Simulation summary

When the (0001) surface plane of Ta2Se [P-3m1, no. 164] is calculated with optB86b-vdW, the E_vac − EF is 5.25 eV.

When Cu20O8(AsO4)7(PO4) [P1] is calculated with r2SCAN+U, the elastic shear modulus is 45 GPa and the modulus of elasticity in tension is 116 GPa.

We ran derived from HSE06, and from the study of self-trapping (r2SCAN, with the carrier's self-interaction removed), with any spin-orbit correction on potassium thiocyanate (KSCN) [Pbcm, no. 57] and found that its computed band gap (including any spin-orbit correction) minus the self-trapped hole level depth is 4.28 eV.

We ran HSE06+D3 on AgCd2InS4 [Pmn21] and found that its computed energy gap is 1.96 eV.

When Ga2GeO5 [Cmcm, no. 63] is calculated with r2SCAN (on a learned potential's structures, which DFT didn't relax again where its forces were small, with any size correction from that potential's own relaxations), the interstitial Cu migration barrier along the lowest-energy path is 0.915 eV.

We ran HSE06 on YIn(BO3)2 [R-3] and found that its Nv*K* (electrons, HSE06) is 1, its effective mass m* of electrons along the axis of smallest mass from the HSE06 hybrid functional is 0.54 m_0, its me* (HSE06, heaviest direction) is 0.78 m_0, its minimum same-k energy spacing from the lowest conduction band to the next near the conduction band minimum in HSE06 is 2.14 eV, its assured electron complexity factor (HSE06) is 1 and its assured conduction-band density of states effective mass at the HSE06 level is 0.60 m_0.

We ran r2SCAN on Na2VO3 [Pnma, no. 62] and found that its elastic shear modulus is 38 GPa and its modulus of elasticity in tension is 97 GPa.

When CsCl-type CaPd [Pm-3m, no. 221] is calculated with r2SCAN, the average volume per atom is 21.5 Å³/atom.